Computed values

Q: What does DFT-PBEsol give for intermetallic MnNi<sub>2</sub>Al (Fm-3m, cubic)?
A: The density of states N(E) averaged over approximately E<sub>F</sub> ± 0.2 eV is 0.660 states/eV per atom, the average v<sub>F</sub> is 4.311 10⁵ m/s, the spin polarization near the Fermi level is -33.29 % and the max. atomic spin moment m<sub>s</sub> is 3.190 μ_B.

Task: estimate the PET-OMAD-S (machine-learned potential) result for A-lanthanum oxide (-3% biaxial strain in the (0001) plane) (remark: doubtful: it relaxed to a cell whose proportions differ from the given one's by over 8%).
Answer: ΔE vs. the undeformed cell 10.92 meV atom⁻¹ and average in-plane stress (tensile positive) -4.009 GPa

Q: What does DFT-PBE give for MgCd2SSe2 (Imm2) (-3.6% biaxial strain in the (001) plane, other dimensions held) (remark: without LO-TO splitting)?
A: The highest phonon wavenumber at q = 0 (without LO–TO splitting) is 365 cm-1.

Task: estimate the MS2 result for CuInOTe (Pmm2, orthorhombic).
Answer: calculated band gap E<sub>g</sub> 0.0 eV

Task: estimate the MACE-MPA-0 (machine-learned potential) result for rhombohedral bismuth (R-3m, rhombohedral) (-3% uniaxial strain along [1-100]) (remark: doubtful: it relaxed to a cell whose proportions differ from the given one's by over 8%).
Answer: ΔE vs. the undeformed cell 1.889 meV atom⁻¹ and σ (uniaxial, tension positive) -0.557 GPa

Q: What does GLLB-SC give for the tin zinc sulfide SnZnS<sub>2</sub> (R3m, rhombohedral) (+2.4% biaxial strain in the (0001) plane, other dimensions held)?
A: The calculated band gap E<sub>g</sub> is 1.8 eV.

Task: estimate the DFT-PBEsol result for the titanium hafnium nitride TiHfN<sub>2</sub> (P-6m2, hexagonal) (remark: doubtful: it includes the strain energy of another functional's geometry).
Answer: ΔH<sub>f</sub> -1.8 eV/atom

Task: estimate the DFT-PBEsol result for manganese diselenide (Pa-3, cubic).
Answer: ρ 7.253 g/cm^3, ⟨d<sub>NN</sub>⟩ 2.399 Å, lattice parameter along the a axis 5.798 Å and average distance from the Se site to its 4 nearest neighbors 2.441 Å

Q: What does AM05 give for the lead copper hafnium oxide PbCuHfO<sub>4</sub> (I4mm, tetragonal)?
A: The density of states N(E) averaged over approximately E<sub>F</sub> ± 0.2 eV is 0.119 states/eV per atom.

Task: estimate the DFT-PBEsol result for intermetallic TaAl<sub>2</sub> (P6<sub>2</sub>22, hexagonal) (at 4 GPa).
Answer: lattice parameter along the a axis 4.921 Å, c-axis lattice parameter 6.873 Å, ρ 8.118 g/cm^3, ⟨d<sub>NN</sub>⟩ 2.685 Å, shortest Ta–neighbor distance in the first coordination shell 2.685 Å and maximum first-shell Ta–neighbour separation r<sub>max</sub> 2.862 Å

Q: What does PET-OMat-S (machine-learned potential) give for the manganese iron nitride Mn<sub>2</sub>Fe<sub>2</sub>N (Cmmm, orthorhombic)?
A: The bulk modulus B<sub>0</sub> is 178 GPa.

Task: estimate the HSE06@PBE result for ZrWO5 (Pmm2) (at 10 GPa).
Answer: calculated band gap E<sub>g</sub> 2.5 eV

Task: estimate the DFT-PBE result for the yttrium scandium aluminum oxide Y<sub>2</sub>ScAlO<sub>6</sub> (P4/mmm, tetragonal) (on the lattice of La2ScAlO6).
Answer: effective mass of electrons 0.54 m_0

Task: estimate the DFT-PBEsol result for the zirconium titanium silicide ZrTiSi<sub>4</sub> (P2/c, monoclinic).
Answer: density of states N(E) averaged over approximately E<sub>F</sub> ± 0.4 eV 0.360 states/eV per atom

Task: estimate the PET-OMat-S (machine-learned potential) result for the lithium lanthanum cadmium arsenide LiLaCdAs<sub>2</sub> (Pmmm, orthorhombic).
Answer: mean atomic volume 22 Å³ per atom

Task: estimate the hybrid DFT (HSE06) result for the lead zinc sulfide PbZnS<sub>2</sub> (R-3m, rhombohedral).
Answer: calculated band gap E<sub>g</sub> 0.6 eV

Q: What does PET-OMAD-S (machine-learned potential) give for Ge<sub>3</sub>N<sub>8</sub>Si<sub>3</sub> (Pm, monoclinic) (-1.6% biaxial strain in the (001) plane)?
A: The ΔE vs. the undeformed cell is 7.098 meV atom⁻¹ and the average in-plane stress (tensile positive) is -6.306 GPa.

Q: What does PET-OMat-S (machine-learned potential) give for intermetallic NiCu (Pm-3m, cubic)?
A: The mean atomic volume is 11 Å³ per atom.

Task: estimate the HSE06@PBE result for a two-dimensional crystal of platinum diselenide.
Answer: CBM depth below vacuum 4.2 eV

Q: What does DFT-PBEsol give for magnesium orthosilicate (P-3m1, trigonal) (+1% uniaxial strain along [0001])?
A: The average strain perpendicular to the loading direction is -0.242 %.

Task: estimate the GFN1-xTB (tight binding) result for AlAs<sub>4</sub>Ga<sub>4</sub>P (R3m, rhombohedral).
Answer: softest optical mode frequency at q = 0 (negative if unstable) 36.71 cm-1

Q: What does optB86b-vdW give for sodium niobate (R3c, rhombohedral) (remark: doubtful)?
A: The reciprocal of the direction-averaged inverse hole effective mass is 2.919 m_0.

Task: estimate the HSE06@PBE result for CaMgOS (R3m, rhombohedral) (remark: doubtful: the cell's symmetry or starting geometry may have kept it from a lower structure).
Answer: calculated band gap E<sub>g</sub> 3.3 eV

Task: estimate the DFT-PBEsol result for intermetallic Pt<sub>2</sub>CuAl (P4/mmm, tetragonal) (+1.2% uniaxial strain along [001]).
Answer: average strain perpendicular to the loading direction -0.445 %